- reaction 15 CoSi2(s) + Co(EtCp)2(g) → 16 CoSi(s) + 14 SiC(s) + 9 H2(g): RPBE//rev-vdW-DF2 (remark: this method missed its lab check, putting depositions too far uphill) ZPE-uncorrected reaction energy (electronic energies only) -2.45 eV, free energy of reaction, ΔGr, at 200 °C and a partial pressure of 1 bar for each gas -7.74 eV, free energy of reaction, ΔGr, at 300 °C and a partial pressure of 1 bar for each gas -8.45 eV, free energy of reaction, ΔGr, at 400 °C and a partial pressure of 1 bar for each gas -9.15 eV